r2SCAN predicts that Hf$_3$Ta$_2$Ge$_3$ (P6$_3$/mcm, #193) has a CIE 1976 lightness of 78, an a* of -1, a yellowness (b*) of 4 and a CIE 1976 a,b chroma of 4.